Simulation summary

- ordered Hf0.5Zr0.5O2 [Pc], missing Zr atom (VZr), μ_tot(q = 0) = 0 μB, μ_tot(q = -1) = 1 μB: HISS (remark: the same atoms are lower as another defect) mass-weighted displacement ΔQ between the charge states (0/-1) 6.34 amu^½ Å, largest displacement of an atom between the charge states (0/-1) 1.06 Å
- β-Si3N4 [P63/m], P on the Si site paired with a H interstitial (P_{Si}–H_{i}), μ_tot(q = -1) = 1 μB, μ_tot(q = -2) = 0 μB: DFT-HSE06 (remark: it has rearranged away from the named sites; one charge is never the lowest (negative U)) mass-weighted displacement ΔQ between the charge states (-1/-2) 2.11 amu^½ Å, largest displacement of an atom between the charge states (-1/-2) 0.26 Å
- α-quartz SiO2 [P3221], Ir on the Si site (IrSi), μ_tot(q = +2) = 1 μB, μ_tot(q = +1) = 0 μB: DFT-HSE06 mass-weighted displacement ΔQ between the charge states (+2/+1) 3.72 amu^½ Å, largest displacement of an atom between the charge states (+2/+1) 0.32 Å
- wurtzite GaN [P63mc], Li on Ga's site, net spin 1 μB at charge -1 and 0 μB at charge -2: DFT-r2SCAN mass-weighted displacement ΔQ between the charge states (-1/-2) 1.40 amu^½ Å, largest displacement of an atom between the charge states (-1/-2) 0.18 Å
- beta-Ga2O3, Ga interstitial (Ga_{i}), μ_tot(q = +2) = 1 μB, μ_tot(q = +1) = 0 μB: HISS (remark: one charge is never the lowest (negative U)) mass-weighted displacement ΔQ between the charge states (+2/+1) 3.08 amu^½ Å, largest displacement of an atom between the charge states (+2/+1) 0.24 Å
- alpha-Al2O3 [R-3c], S on O's site, net spin 1 μB at charge +1 and 0 μB at charge 0: HISS (remark: one charge is never the lowest (negative U)) mass-weighted displacement ΔQ between the charge states (+1/0) 1.36 amu^½ Å, largest displacement of an atom between the charge states (+1/0) 0.14 Å
- ZnGaInO4 [P2/m], Zn antisite on the Ga site paired with a missing O atom (ZnGa–VO), ordered cations, at the O site with nearest neighbours 2 Ga + 2 Zn (d_avg = 1.99 Å), spin moment 1 μB in the 0 charge state and 0 μB in the -1 charge state: HISS (remark: one charge is never the lowest (negative U)) mass-weighted displacement ΔQ between the charge states (0/-1) 4.81 amu^½ Å, largest displacement of an atom between the charge states (0/-1) 0.31 Å
- zinc-blende GaP, O on the P site paired with Zn on the Ga site (OP–ZnGa), μ_tot(q = 0) = 0 μB, μ_tot(q = -1) = 1 μB: DD-r2SCAN (remark: one charge is never the lowest (negative U)) mass-weighted displacement ΔQ between the charge states (0/-1) 7.29 amu^½ Å, largest displacement of an atom between the charge states (0/-1) 0.74 Å
- baddeleyite-type HfO2, C interstitial (C_{i}), total magnetic moment 1 μB for q = +3 and 0 μB for q = +2, metastable configuration at q = +3: DFT-HSE06 (remark: one charge is never the lowest (negative U)) mass-weighted displacement ΔQ between the charge states (+3/+2) 2.94 amu^½ Å, largest displacement of an atom between the charge states (+3/+2) 0.17 Å
- diamond cubic Si [Fd-3m], vacancy of Si next to interstitial Li, net spin 3 μB at charge 0 and 2 μB at charge -1: DFT-HSE06 (remark: the spin is unsure) mass-weighted displacement ΔQ between the charge states (0/-1) 1.94 amu^½ Å, largest displacement of an atom between the charge states (0/-1) 0.20 Å
- diamond-cubic Ge [Fd-3m], Os on Ge's site, net spin 0 μB at charge 0 and 1 μB at charge -1: DFT-r2SCAN (remark: one charge would lose its carrier to a band; depends on the cell's size) mass-weighted displacement ΔQ between the charge states (0/-1) 0.47 amu^½ Å, largest displacement of an atom between the charge states (0/-1) 0.01 Å
- monoclinic ZrO2 [P21/c], Te on O's site, on the O site with 4 Zr neighbours at a mean 2.21 Å, net spin 1 μB at charge +3 and 0 μB at charge +2, in a metastable form at charge +2: DFT-r2SCAN (remark: it has rearranged away from the named sites; one charge is never the lowest (negative U)) mass-weighted displacement ΔQ between the charge states (+3/+2) 3.16 amu^½ Å, largest displacement of an atom between the charge states (+3/+2) 0.26 Å
- 4H-SiC, missing C atom paired with a missing C atom (VC–VC), on a hexagonal C lattice site and a quasi-cubic C lattice site, respectively, total spin moment 1 μB in the +3 charge state and 0 μB in the +2 charge state: DFT-r2SCAN (remark: the pair isn't bound at some charges) mass-weighted displacement ΔQ between the charge states (+3/+2) 4.14 amu^½ Å, largest displacement of an atom between the charge states (+3/+2) 0.65 Å
- wurtzite AlN, Si on the N site (SiN), μ_tot(q = +1) = 2 μB, μ_tot(q = 0) = 1 μB: DD-r2SCAN mass-weighted displacement ΔQ between the charge states (+1/0) 1.76 amu^½ Å, largest displacement of an atom between the charge states (+1/0) 0.25 Å
- ZB InP, missing In atom (VIn), total magnetic moment 1 μB for q = 0 and 2 μB for q = -1, metastable configuration at q = 0: DD-r2SCAN (remark: the same atoms are lower as another defect; may be a broken-symmetry spin state; the spin is unsure) mass-weighted displacement ΔQ between the charge states (0/-1) 4.80 amu^½ Å, largest displacement of an atom between the charge states (0/-1) 0.46 Å
- V_O near the a-Al2O3/a-InGaZnO4 interface, 3.1 Å deep in the a-Al2O3 layer measured from interface 2, bonded to 3 Al: DFT-HSE06 (remark: one site in one model; one charge is only metastable; not converged with the cell's size; a lower structure may be missing; this method missed its lab check; includes rebonding) mass-weighted displacement ΔQ between the charge states (+2/0) 19.8 amu^½ Å